| Compound | Space group | System | Functional | Remark | Result |
|---|---|---|---|---|---|
| monoclinic TiY2Te4 | C2/m, No. 12 | - | r2SCAN with spin–orbit coupling | - | orbital moments (spins along [0.24 −0.12 1], Ti) -0.017 μB; orbital moments (spins along [1 −0.15 −0.07], Ti) -0.031 μB |
| Ta2Ru3Sn | Pmmm | - | r2SCAN meta-GGA | - | field gradient Vzz (Ta) 5.18 ×10²¹ V/m²; field gradient's asymmetry (Ta) 0.17; quadrupole coupling size (Ta) 397 MHz; highest NQR line (Ta) 84.8 MHz; field gradient Vzz (Sn) -7.77 ×10²¹ V/m²; field gradient's asymmetry (Sn) 0.82 |
| orthorhombic AuAg5Sc6 | Cmmm, No. 65 | 197Au Mössbauer spectrum | r2SCAN meta-GGA | - | quadrupole splitting (Au) -0.14 mm/s; field gradient Vzz (Au) -1.25 ×10²¹ V/m²; field gradient's asymmetry (Au) 0.49 |
| monoclinic Re2Rb5N6 | C2/c, No. 15 | - | r2SCAN meta-GGA | - | net moment 0.00 μB/atom |
| orthorhombic Zn6AuRh | Fmmm, No. 69 | - | r2SCAN meta-GGA | - | field gradient Vzz (Au) -19.6 ×10²¹ V/m²; field gradient's asymmetry (Au) 0.37; quadrupole coupling size (Au) 259 MHz; highest NQR line (Au) 133 MHz |
| monoclinic Al2Cu2SeS3 | C2, No. 5 | - | r2SCAN meta-GGA | - | powder d 3.97 pm/V; largest d with pump and harmonic polarised alike 6.49 pm/V; Miller ratio 0.027 pm/V |
| Ba2AlNbO6 | Fm-3m | Al on Nb's site, in the growth that favours it most | r2SCAN with HSE06 band edges | - | formation energy with Fermi level in mid gap 0.94 eV |
| cubic FeMoVTa | F-43m, No. 216 | - | r2SCAN meta-GGA | - | spin wave stiffness 4450 meV Å²; exchange stiffness 22 pJ/m |
| rhombohedral AgBaF6 | R-3m, No. 166 | - | HSE06 hybrid DFT | - | sizes of the largest moments within atomic spheres (Ag) 0.44 μB |
| P63/mmc V2AlC(0001) on P4/nmm AgLaOS(001) | - | - | r2SCAN+rVV10 | - | interface dipole -0.02 eV |
| rhombohedral UTm3K3S8 | R-3m, No. 166 | - | r2SCAN+rVV10 | 4f levels left out | formation energy with spin-orbit coupling -2.107 eV/atom |
| trigonal MnBaAsO6 | P312, No. 149 | - | r2SCAN+U | - | rms displacement at 298 K (O, c) 0.095 Å; rms displacement at 298 K (O, perpendicular to c) 0.093 Å |
| tetragonal GaIr2Sc | P4/mmm, No. 123 | 193Ir Mössbauer spectrum | r2SCAN meta-GGA | - | quadrupole splitting (Ir) 3.07 mm/s; field gradient Vzz (Ir) 19.5 ×10²¹ V/m²; field gradient's asymmetry (Ir) 0.33 |
| monoclinic Fe5O8 | C2/m, No. 12 | - | r2SCAN with spin–orbit coupling | - | magnetic anisotropy constant 0.82 MJ/m³; magnetic anisotropy energy 0.14 meV per magnetic atom; magnetic anisotropy field 6.2 T; magnetic hardness parameter 3.06; bound on the energy product 22 kJ/m³ |
| monoclinic SnNpK2Br8 | P2/m, No. 10 | - | r2SCAN+rVV10 | - | cohesive energy 3.35 eV/atom; density 4.02 g/cm³ |
| tetragonal TiPbO4 | I41md, No. 109 | conduction electrons | HSE06 with spin–orbit coupling | - | highest power factor over relaxation time (with a coefficient of at least 100 microvolt per K, 300 K) 3.6 ×10¹⁰ W/(m K² s); highest power factor over relaxation time (with a coefficient of at least 100 microvolt per K, 600 K) 19 ×10¹⁰ W/(m K² s); highest power factor over relaxation time (with a coefficient of at least 100 microvolt per K, 900 K) 38 ×10¹⁰ W/(m K² s) |